r2SCAN+rVV10 gives a self-trapped electron in BiSe2 (C2/m) (remark: no self-trapped carrier was found) a polaron stabilization energy of 0.00 eV.